r2SCAN meta-GGA predicts that an interstitial O atom paired with Si on the C site (O$_\text{i}$–Si$_\text{C}$) in 4H-SiC (4H polytype, charge +2, C1 symmetry, local vibrational mode: the 2nd highest of 5, mostly of atoms other than the defect's O and Si, in a phonon gap) (remark: its lab check passed, but had no case like this) has an isotopic shift in harmonic frequency when the defect's ¹⁶O is replaced by ¹⁸O of -1.8 cm^-1 and a harmonic vibrational frequency shift on substituting ³⁰Si for the defect's ²⁸Si of -0.7 cm^-1.
PBEsol on r2SCAN geometries gives an extra Ga atom in amorphous SiBCN with 8% H (mean over cells' lowest sites) (remark: not checked against measurements; the glass is a bond-switching model; the guest binds to a flaw of the glass in some cells) a (+/0) level relative to the valence band maximum of 1.25 eV.
HSE06 hybrid DFT predicts that bcc Rb (r2SCAN structure) has an average carrier speed at the Fermi level of 8.39 ×10⁵ m/s.
harmonic transition-state theory on optB88-vdW//rev-vdW-DF2 gives O$_2$* → 2 O* on Cp-precovered Rh(111) (1.9 Cp/nm²) (1.57 nm² cell) (remark: the same calculation in rev-vdW-DF2 missed its lab check on clean surfaces' barriers) a log10 of the forward rate coefficient in s⁻¹ at 200 °C of 12.6, a log10 of the forward rate coefficient in s⁻¹ at 300 °C of 12.6, a log10 of the forward rate coefficient in s⁻¹ at 400 °C of 12.7 and a log10 of the reverse rate constant in s⁻¹ at 300 °C, per site at unit coverages of -9.1.
transition-state theory on r2SCAN-D4//PBE0-D3(BJ) gives the gas-phase reaction ZrCp(NMe2)3 + NH3 → ZrCp(NH2)(NMe2)2 + HNMe2 (remark: not checked against measurements; the barrier from the reactants' complex may be much higher) a log10 of the pseudo-first-order rate coefficient (s⁻¹) at 200 °C under 100 Pa of the co-reactant of -0.9, a log10 of the pseudo-first-order rate coefficient (s⁻¹) at 300 °C under 100 Pa of the co-reactant of -0.4 and a log10 of the pseudo-first-order rate coefficient (s⁻¹) at 400 °C under 100 Pa of the co-reactant of 0.0.
ωB97M-V//PBE0-D3(BJ) gives the gas-phase reaction ReO3Cl → ReO3 + Cl a bond dissociation enthalpy at 298 K of 393.7 kJ/mol, a ΔG (298 K, 1 bar) of 351 kJ/mol, a ΔG (500 K, 1 bar) of 322 kJ/mol and a ΔG (700 K, 1 bar) of 294 kJ/mol.
RPBE//r2SCAN+rVV10 predicts that the etch step *RuO3 + *Cl → RuO3Cl(g) (the Ru is an adatom, and takes Cl from the terrace) on Ru(0001) whose terrace holds 4.0 Cl atoms per nm² (1.01 nm² cell) (remark: not checked against measurements; the open-shell product is less sure; the product is barely a minimum) has a product desorption energy of 3.11 eV.
r2SCAN-D4//ωB97X-D3(BJ) predicts that the vapor-phase reaction of allyl(cyclopentadienyl)nickel with AlH$_3$ yielding cyclopentadienylnickel hydride and AlH$_2$(CH$_2$CHCH$_2$) (remark: not checked against measurements; part of the path wasn't followed, so the barrier may be higher) has an enthalpy change from the isolated reactants to the transition state of step 1 of 2 on the S = 1 surface at 298 K of -31.0 kJ/mol.
PBEsol ΔSCF on r2SCAN+rVV10 geometries gives a Ta atom (in C8H24N4Ta; bonded to 4 N, and to Co and Si of the surface) of reacted Ta(NMe2)5 (split into C8H24N4Ta (on Co and Si) and C2H6N (on Si)) on bare CoSi2(111), ending in a Si-Co-Si trilayer (coverage 0.91 per nm²) (remark: its lab check passed, but had no case like this; its calibration, in a metal, may not carry over; other products may be lower; less sure for a transition metal in a compound) a BE(Ta 4f7/2) relative to the Fermi edge with single-line experimental calibration of 23.88 eV.
r2SCAN+rVV10 gives one H2O molecule in x = 1.75 composition of a-SiOₓ modeled by Si$_{40}$O$_{70}$ (at one cell's lowest site, centred 2.71 Å from the nearest atom of the undisturbed glass, closest contact H to O 2.06 Å, at rest) (remark: the glass is a bond-switching model) a 7th highest harmonic frequency from the guest-only partial Hessian of 220 cm^-1, a 8th highest harmonic frequency from the guest-only partial Hessian of 190 cm^-1 and a 9th highest harmonic frequency from the guest-only partial Hessian of 150 cm^-1.
r2SCAN meta-GGA predicts that interstitial N at a Σ9 (221)[1$\bar{1}$0] symmetric tilt grain boundary in CsCl-prototype RuAl (most stable interstitial site, one solute atom per 0.80 nm²) (remark: not checked against measurements) has an E$_{segr}$ vs interstitial solute in bulk RuAl (<0 = bound) of -0.64 eV.
harmonic transition-state theory on r2SCAN+rVV10//rev-vdW-DF2 predicts that the formation of MoO(NH$_2$)* and Cl* from MoO(NH$_2$)Cl* on the Mo/N-terminated β-Mo$_2$N(001) slab (remark: the same calculation in rev-vdW-DF2 missed its lab check on barriers) has a log10 of the forward rate coefficient in s⁻¹ at 200 °C of 12.1, a log10 of the forward rate coefficient in s⁻¹ at 300 °C of 12.2, a log10 of the forward rate coefficient in s⁻¹ at 400 °C of 12.3 and a log10 of the reverse rate constant in s⁻¹ at 300 °C, per site at unit coverages of 10.3.